Computed values

## BaAgO2 (P4/mmm)
DFT (PBEsol) results
bulk resistivity at room temperature: 20 micro-ohm cm

## HfRhPtAl (I-4m2)
DFT (PBEsol) results
V/N: 16 Å^3/atom

## Ti5Cu3 (P-4m2)
PBEsol+DMFT results
maximum long-time d-shell magnetic moment in the paramagnetic phase: 0.420 μB
largest instantaneous d-shell moment m_inst: 1.709 μB
quasiparticle mass enhancement 1/Z: 1.243

## Rb2Ag2TiSe4 (C222)
r2SCAN+D3(BJ)-ATM results
V/N: 29 Å^3/atom

## NiAlF6 (C2/m)
r2SCAN+rVV10 results
remark: without LO-TO splitting
ω_max(Γ): 685 cm^-1

## Na2KAt3 (P-3m1)
DFT-LDA results
ΔE_f: -1.4 eV atom⁻¹

## K3CuC4N4 (R3c)
M06-SX results
calculated direct band gap: 5.912 eV

## GaSnO2 (R-3m)
HISS+SOC results
calculated band gap: 0.0 eV